Calculated properties

| Formula | System | Theory | Remark | Result |
|---|---|---|---|---|
| α-cristobalite SiO2(101) with 4.9 Q³ silanols/nm² | C atom (in a molecule with no bond to the surface; bonded to 2 H, O and C; one of 2 alike) of intact adsorbed SiHMe(OEt)2, coverage = 0.61/nm2 | r²SCAN ΔSCF on r²SCAN+rVV10 geometries | not checked against measurements | core-level C 1s binding-energy shift (relative to C bonded to 2 H, O and C in gaseous SiHMe(OEt)2) 0.20 eV; initial-state part of the C 1s shift (relative to C bonded to 2 H, O and C in gaseous SiHMe(OEt)2) 0.87 eV; final-state (screening) part of the C 1s shift (relative to C bonded to 2 H, O and C in gaseous SiHMe(OEt)2) -0.67 eV |
| (-111)-oriented monoclinic HfO2 after surface hydroxylation (2.3 × 10¹⁴ terminal and 2.3 × 10¹⁴ bridging OH groups/cm²) | C atom (in C10H14IrO4; bonded to O and 2 C; one of 4 alike) of the adsorbed product of the step O-H* + Ir(acac)3 → O-Ir(acac)2* + Hacac, coverage = 0.76/nm2 | HSE06 ΔSCF on r²SCAN+rVV10 geometries | not checked against measurements; the product may have lower forms; less sure, as electrons probably drifted into a level that the hole pulls down | core-level C 1s binding-energy shift (relative to C bonded to O and 2 C in gaseous Ir(acac)3) 0.18 eV |